Computed values

* Heusler Fe2TiSn [Fm-3m]: r2SCAN meta-GGA wavelength of the dip in reflectivity 560 nm, dip reflectivity R_dip 43 %